{"compound": "orthorhombic Si3GeSn2", "space_group": "#44", "system": "uniaxially strained by +1.6% along [001]", "method": "GFN1-xTB (tight binding)", "energy relative to the unstrained cell [meV/atom]": 1.375, "uniaxial stress, positive in tension [GPa]": 0.788}